First-principles data

At the HSE level, tetragonal Sm$_2$CrMoO$_8$ (I-4m2) (ε = +4.5% along [001], all other strain components zero) (remark: doubtful: the run may have ended in a false, metastable or unconverged electronic or spin state) shows an electronic density of states near the Fermi level (within about 0.4 eV) of 0.426 states/eV per atom, a spin polarization P close to the Fermi level of 98.90 % and a maximum local spin moment of 5.480 μB.